## W<sub>2</sub>SeTe<sub>3</sub>, neutral V<sub>W</sub> (next to 2 Se, 4 Te and 2 W) in a sheet, 36-atom cell
r2SCAN+rVV10 results
density of states within about 0.4 eV of the Fermi level: 0.225 states/eV per atom

## Cu3In (space group C2/m), Ga substituting for In, 1 in 8
GGA-PBEsol results
density of states within about 0.4 eV of the Fermi level: 0.283 states/eV per atom

## V<sub>16</sub>SiC<sub>4</sub> (space group No. 12)
HSE12 results
density of states within about 0.4 eV of the Fermi level: 0.406 states/eV per atom

## Ca2RhNi3Sb4 (space group P-4m2), neutral Sb-on-Ca antisite, 30-atom cell
HSE12 results
density of states within about 0.4 eV of the Fermi level: 0.362 states/eV per atom

## Ti<sub>6</sub>PtGe<sub>2</sub> (space group No. 189), neutral Ti<sub>Ge</sub>, 27-atom cell
HSE12s results
density of states within about 0.4 eV of the Fermi level: 0.732 states/eV per atom

## CaLa2Zn (space group Immm), neutral La-on-Zn antisite, 36-atom cell
r2SCAN meta-GGA results
density of states within about 0.4 eV of the Fermi level: 1.002 states/eV per atom

## Ta<sub>2</sub>W<sub>3</sub> (space group No. 123), vanadium-on-W substitution (site 3 of 4), 1 in 24
OFR2 results
density of states within about 0.4 eV of the Fermi level: 0.650 states/eV per atom

## CoNi<sub>5</sub>In<sub>2</sub> (space group No. 139)
GGA-PBEsol results
density of states within about 0.4 eV of the Fermi level: 1.162 states/eV per atom
spin polarisation near the Fermi level: -49.66 %
largest spin moment on one atom: 1.394 μB
energy of mixing from Ni3In and Co3In in the Pm-3m structure: 12.26 meV/atom

## SnGe<sub>3</sub>Si (space group No. 8), neutral V<sub>Si</sub> (site 2 of 2), 30-atom cell
AM05 results
density of states within about 0.4 eV of the Fermi level: 0.232 states/eV per atom

## Ta<sub>2</sub>TiFe<sub>3</sub>As<sub>3</sub> (space group No. 38)
GGA-PBEsol results
density of states within about 0.4 eV of the Fermi level: 0.844 states/eV per atom
spin polarisation near the Fermi level: 4.62 %
largest spin moment on one atom: 0.291 μB
energy of mixing from TiFeAs and TaFeAs in the P-62m structure: -8.018 meV/atom

## NbCo<sub>2</sub>Al<sub>3</sub> (space group No. 123), neutral V<sub>Al</sub> (4-fold site), 24-atom cell
GGA-PBEsol results
density of states within about 0.4 eV of the Fermi level: 0.515 states/eV per atom

## Ta<sub>3</sub>W (space group No. 166), neutral Ta<sub>W</sub>, 32-atom cell
SCAN+rVV10 results
density of states within about 0.4 eV of the Fermi level: 1.060 states/eV per atom

## Hf2Zr5TaN8 (space group P1)
BEEF-vdW results
density of states within about 0.4 eV of the Fermi level: 0.284 states/eV per atom

## YAuGa<sub>6</sub> (space group No. 123), neutral Y<sub>Ga</sub> (next to 5 Ga), 32-atom cell
r2SCAN+SOC results
density of states within about 0.4 eV of the Fermi level: 0.295 states/eV per atom

## Zr3IrRhAuZn3 (space group P3)
AM05 results
density of states within about 0.4 eV of the Fermi level: 0.608 states/eV per atom

## CaTi<sub>3</sub>Bi<sub>4</sub> (space group No. 69), Ta<sub>Ti</sub> (site 2 of 2), 1 in 12
GGA-PBEsol results
density of states within about 0.4 eV of the Fermi level: 0.504 states/eV per atom